Computed values

| Formula | Space group | System | experiment | Method | Remark | Calculated band gap [eV] |
|---|---|---|---|---|---|---|
| Ga3Al5N7P | P3m1 | +2.25% shear strain between [1-100] and [0001] | - | PBEsol | - | 0.0 |
| CuAl2 | I4/mmm | - | CuAl2 (CuAl2 type, I4/mcm): band gap = 0 eV (a metal, no gap) | r²SCAN | - | 0.0 |
| MgAuBi | P63/mmc | - | - | HSE06 | - | 0.0 |
| RhTlS₂ | R3m | - | - | HSEsol+SOC | - | 0.0 |
| Sn₃SeTe₂ | I4/mmm | at 4 GPa | - | r²SCAN | - | 0.0 |
| BSeS | P1̄ | - | - | DD-RSH-CAM | - | 3.4 |
| Ni₄CoPd₄ | I4/mmm | - | - | HSE06 | - | 0.0 |
| Pb2SnS3 | I4/mmm | - | - | EV93 | - | 0.4 |
| Zr₂HfS₃Te₃ | Cm | - | - | rev-vdW-DF2 | - | 0.0 |
| HfPt2Se3Te3 | P3m1 | - | - | HSE06+D3(BJ) | - | 0.0 |
| LaScCu2O4 | P-3m1 | - | - | DSH | - | 4.4 |
| Cd3SnSeTe3 | R3m | on the lattice of Pb3SnSeTe3 | - | r²SCAN | doubtful: so small a gap may close between the k-points | 0.1 |
| B₂Cl₃I₃ | P6̄ | at 1.5 GPa | - | mBEEF | - | 2.9 |
| Cu₆Ge | R3̄m | - | - | HSE06 | - | 0.0 |
| ZnPb₂O₃ | P3̄m1 | - | - | HSE06 | - | 0.7 |
| PtHfTe₄ | P2/m | - | - | rev-vdW-DF2 | - | 0.0 |
| Mg₂GaZr | I4/mmm | at the lattice parameters of ZrGaAl₂ | - | r²SCAN | - | 0.0 |
| CoIn2SiO6 | R3 | - | - | PBEsol | doubtful: the gap is so narrow that the bands may be crossed or inverted | 0.1 |
| Bi₂Sr₂O₇ | C2/m | - | - | MS2 | - | 1.7 |
| Al₂GaScN₄ | P1 | - | - | DD-r²SCANH | - | 5.2 |
| CdZnAg₂Pd₄ | P4/mmm | - | - | optB86b-vdW | - | 0.0 |
| CuNiPt2 | P-1 | - | - | PBEsol+DMFT | - | 0.0 |
| HfBi₂BaO₆ | R3 | - | - | HSE06 | - | 4.1 |
| BaSi7P10 | P1 | - | - | r²SCANh | - | 1.5 |